Computed values

PBEsol predicts that interstitial B at the Σ5 (310)[001] symmetric tilt grain boundary in θ-CuAl2 (1.1 solute atoms per nm²) (remark: not checked against measurements; may include another fault beside the boundary) has a minimum E_seg with respect to an equivalent bulk CuAl2 site (negative if bound) of -0.34 eV.